First-principles data

## cubic CaTiO3
DFT-LDA results
electron effective mass: 0.52 electron masses

## CaTi2GeO6 (Fm-3m), at 3 GPa
optB88-vdW results
electron effective mass: 0.56 electron masses